DFT results

When Ir5Mn3 (No. 65) is calculated with r²SCAN, the shear modulus is 156 GPa and the Young's modulus is 388 GPa.
We ran r²SCAN on NiScSi (No. 62) and found that its shear modulus is 79 GPa and its Young's modulus is 200 GPa.